DFT (r2SCAN) predicts that the (10-17) facet of Co3Fe4 [R-3m] has a vacuum work function of 4.86 eV.
r²SCAN+U predicts that CoO8V2Zn2 [Cmce] has a ρ of 4.84 g/cm3 and an E_hull (compound itself excluded from the hull) of -1 meV/atom.
DFT (r2SCAN) predicts that TiSb2 [I4/mcm] has a ρ of 7.44 g/cm3, an E_hull (compound itself excluded from the hull) of -39 meV/atom, a cohesive energy of the solid of 3.68 eV/atom and a density of states at the Fermi level of 0.18 per eV per atom.
the Bethe-Salpeter equation for an X-ray absorption spectrum (on r²SCAN's bands) gives potassium tetrafluoroberyllate (K2BeF4) [Pnma] a BSE absorption cross-section at the first Be K-edge peak of 9.80 Mb.
DFT (r2SCAN) predicts that GeSc2Se [I41/amd] has a ρ of 4.83 g/cm3, an E_hull (compound itself excluded from the hull) of -5 meV/atom, a cohesive energy of the solid of 5.05 eV/atom and a density of states at the Fermi level of 0.14 per eV per atom.
Boltzmann equation in r²SCAN, with Na's mass set to 85 gives InNaS2 [R-3m] (temperature: 300, mass of: Na, mass: 85.0) a κl,avg (300 K, BTE, r2SCAN, mass of one element modified) of 2.57 W/m-K, a lattice thermal conductivity along the most conductive direction at 300 K (BTE, r2SCAN, atomic mass of one element changed) of 2.93 W/m-K, a r2SCAN BTE phonon thermal conductivity κph in the direction of poorest heat conduction at 300 K, with one element assigned a different mass of 1.86 W/m-K, a lattice thermal conductivity anisotropy κ_max/κ_min at 300 K with one element's mass changed (BTE, r2SCAN) of 1.57, an isotopically pure average lattice thermal conductivity at 300 K (r2SCAN, BTE, one element's mass changed) of 2.57 W/m-K and an average frequency-normalised phonon broadening at 300 K from Boltzmann transport in r2SCAN with a modified mass for one element of 4.35 %.
DFT (r2SCAN) predicts that GaGe3Ti2 [Amm2] has a λ × mean-squared phonon energy of 131.4 meV² and an ω_log (r2SCAN) of 20.8 meV.
hybrid DFT (HSE06) predicts that BO6Sc3 [Pnma] has a theoretical smallest valence-to-conduction band separation at the same k-point of 6.32 eV.
DFT (r2SCAN) predicts that the (100) facet of AuPt [P4/mmm] has a vacuum work function of 5.38 eV.
r²SCAN+rVV10 predicts that cobaltite (cobalt sulfarsenide) has a ρ of 6.47 g/cm3, an E_hull (compound itself excluded from the hull) of -79 meV/atom and a cohesive energy of the solid of 4.22 eV/atom. When it is measured, the density is 6.33 g/cm³ (cobaltite, from specific gravity).
DFT (r2SCAN) gives HgMgSe4Zn2 [I-42m] a magnetization M of 0.00 μB/atom.
a model fitted to full electron-phonon transport (PBEsol, on bands fitted to HSE06's) predicts that Si2S3 [Pnma] has an optimised power factor S²σ for hole doping (directional mean, model calibrated on full matrix elements) of 7.9 μW/(cm K²).
DFT (r2SCAN) gives the (130) facet of CaO6V4 [Cmcm] a surface energy of 1.17 J m⁻².
r²SCAN+U gives MnNiO6Sb2 [C2/c] a mean atomic volume of 11.9 Å³ per atom.
hybrid DFT (HSE06) predicts that CdCu2SSe3Si [Pmn21] has a ΔHf of -0.56 eV/atom.
r²SCAN+rVV10 predicts that koutekite (As2Cu5) has a ρ of 8.37 g/cm3, an E_hull (compound itself excluded from the hull) of 40 meV/atom, a cohesive energy of the solid of 3.79 eV/atom and a density of states at the Fermi level of 0.30 per eV per atom. In experiments on As2Cu5 (koutekite), the density is 8.48 g/cm³ (directly measured).
r²SCAN, for the best-conducting or the mean polarisation predicts that La3Pd7Ge4 [Immm] (remark: above a zero of ε1 at 2.00 eV that is too damped to count) has an Epl of the lowest plasmon mode (best-conducting or average polarization) of 12.55 eV.
DFT (r2SCAN) gives Co4Ga3Ta [I4/mmm] a mean atomic volume of 12.3 Å³ per atom.
Boltzmann equation in the hybrid HSE06 gives orthorhombic calcium stannate a coherence fraction κC/κL at 300 K (HSE06, BTE) of 8.14 %, a κph anisotropy ratio (max/min, 300 K, HSE06-BTE) of 1.11, a smallest eigenvalue of the HSE06 κl tensor at 300 K of 6.27 W/m-K, an average phonon linewidth-to-frequency ratio at 300 K from the Boltzmann transport equation with HSE06 of 2.06 % and an orientationally averaged κph at T = 300 K from the BTE with HSE06 force constants of 6.67 W/m-K. When it is measured, the thermal conductivity is 0.0333 W/(cm K) (338.6 K, specimen density 5.08 g/cm3, 0.57% water absorption).
DFT (r2SCAN) predicts that the (110) facet of CdCs2SnTe4 [I-42m] has a valence band maximum below the vacuum level of 3.32 eV.
HSE06 with independent particles gives F7KSc2 [Cmmm] a HSE06 Abbe number of 84.2, a HSE06 high-frequency dielectric constant in the independent-particle approximation of 2.15 and a HSE06 absorption coefficient at 193 nm of 0 per μm.
DFT (r2SCAN) predicts that Nd2Si3Zn [Imm2] has a shear modulus μ of 65 GPa and a Young's modulus of elasticity of 158 GPa.
AMSET, without screening, in r²SCAN with spin-orbit coupling gives magnesium germanium arsenide (MgGeAs2) [I-42d] (temperature: 900, carriers: electrons, doping: 19) a Seebeck coefficient calculated with AMSET at 900 K and an electron concentration of 10¹⁹ cm⁻³ of -506 μV K⁻¹.
G0W0 with the Bethe-Salpeter equation (from r²SCAN) predicts that Ba4O12Ti3Zr [I4mm] has a theoretical Eg^opt (G0W0+BSE) of 3.32 eV and a theoretical excitonic binding energy entering the optical bandgap of 0.48 eV.